Within r2SCAN-D4//ωB97X-D3(BJ), the gas-phase abstraction step [Ni(dmap)2] + CH$_3$ → [Ni(CH$_3$N(CH$_3$)CH$_2$C(CH$_3$)O)(dmap)] + CH$_4$ (dmap: 1-dimethylamino-2-propoxide) (remark: the same calculation in ωB97M-V missed its lab check on activation energies) is found to have an activation enthalpy at 298 K relative to the separated reactants on the doublet surface of 1.1 kJ/mol.
Within ωB97M-V//ωB97X-D3(BJ), the metathesis reaction GeH$_3$Cl + SiH$_4$ → GeH$_4$ + SiH$_3$Cl in the gas phase (remark: not checked against measurements) is found to have an activation enthalpy at 298 K relative to the separated reactants on the singlet surface of 181.6 kJ/mol.
Within r2SCAN-D4//ωB97X-D3(BJ), the gas-phase protolysis TaH3Cp2 + CH3OH → TaH2(CH3O)Cp2 + H2 (remark: the same calculation in ωB97M-V missed its lab check on activation energies) is found to have an activation enthalpy at 298 K relative to the separated reactants on the singlet surface of 106.6 kJ/mol.
the gas-phase ligand exchange Ti(N(CH3)2)3Cp + Si2H6 → TiH(N(CH3)2)2Cp + CH3N(CH3)SiH2SiH3 was studied in r2SCAN-D4//ωB97X-D3(BJ) (remark: not checked against measurements), where its activation enthalpy at 298 K relative to the separated reactants on the singlet surface equals 52.6 kJ/mol.
Within ωB97M-V//ωB97X-D3(BJ), the reaction of In(CH$_3$)$_2$I with HI to form In(CH$_3$)I$_2$ and CH$_4$ in the gas phase (remark: this method missed its lab check on activation energies) is found to have an activation enthalpy at 298 K relative to the separated reactants on the singlet surface of 38.0 kJ/mol.
Within PBE0-D3(BJ)//ωB97X-D3(BJ), the gas-phase protolysis SiH(N(CH3)2)3 + PH3 → CH3N(CH3)Si(N(CH3)2)(PH2)N(CH3)CH3 + H2 (remark: the same calculation in ωB97M-V missed its lab check on activation energies) is found to have an activation enthalpy at 298 K relative to the separated reactants on the singlet surface of 221.4 kJ/mol.
the gas-phase protolysis Ti(N(CH3)2)2Cl2 + HI → Ti(N(CH3)2)Cl2I + HN(CH3)2 was studied in PW6B95-D3(BJ)//ωB97X-D3(BJ) (remark: the same calculation in ωB97M-V missed its lab check on activation energies), where its activation enthalpy at 298 K relative to the separated reactants on the singlet surface equals -12.5 kJ/mol.
Within CCSD(T)//ωB97X-D3(BJ), the gas-phase ligand exchange WH(O)2Cl + SiH4 → WH2(O)2 + SiH3Cl (remark: not checked against measurements; its basis overbinds saddles with such heavy atoms, so the barrier is probably too low) is found to have an activation enthalpy at 298 K relative to the separated reactants on the singlet surface of 99.0 kJ/mol.